Computed values

With r2SCAN+rVV10, we obtain for the reaction As-Se + HF → As-F + H-Se of one molecule with one As-Se bond in As₂Se₃ with an amorphous structure (at the saddle point for breaking a typical 2.4 Å bond between the As under attack (3 Se neighbors) and the leaving Se (2 As neighbors, bond angle 106°)) (remark: a learned potential made the glass; the highest of 2 saddles; a higher saddle may lie on the way) an imaginary-mode wavenumber with the rest of the host held rigid of 98 cm^-1, a distance between the attacked As and the leaving Se of 3.09 angstrom, a distance from the molecule-derived F to the attacked As site of 1.83 angstrom, a distance between the attacking molecule's fluorine and the transferring hydrogen of 2.89 angstrom and a Se···H distance (leaving atom to transferred atom) of 1.48 angstrom.